At the DFT (r2SCAN) level, the (210) surface of BeSiP2 [Pna21] (remark: may be polar) shows a surface formation energy of 1.14 J m-2.
According to DFT (r2SCAN), MoAl2As2S2 [R3m, no. 160] (remark: without LO-TO splitting) has a highest Γ-point phonon frequency of 498 1/cm.
According to Boltzmann equation in r2SCAN, ErWB4 [Pbam, no. 55] (temperature: 300) has a lattice thermal conductivity (κ_xx + κ_yy + κ_zz)/3 at room temperature in r2SCAN of 36.0 W/m-K, a lowest directional κ_L at room temperature (r2SCAN, phonon BTE) of 31.10 W/m-K, a lattice thermal conductivity anisotropy ratio κ_max/κ_min at room temperature (BTE, r2SCAN) of 1.33, an average relative linewidth ⟨Γ/ω⟩ at room temperature from the r2SCAN phonon Boltzmann equation of 0.35 % and a fractional contribution of intermode tunnelling to κ_ph at room temperature from the phonon Boltzmann equation in r2SCAN of 0.79 %.
At the r2SCAN+rVV10 level, Tl2SiS4 [P-1, no. 2] shows an elastic shear modulus of 7 GPa and an elastic modulus of 20 GPa.
According to DFT (r2SCAN), Sc2VB4N [R-3m, no. 166] has a formation energy from the elements of -1.15 eV per atom.
At the hybrid DFT (HSE06) level, NaSrLaZn3O6 [P212121, no. 19] shows a theoretical energy band gap of 3.96 eV.
According to hybrid DFT (HSE06), NaCu3TiSe4 [Cm] has a formation energy from the elements of -0.83 eV per atom.
According to DFT-PBEsol, Ba2Re2O9 [P212121] has a formation energy from the elements of -2.24 eV per atom.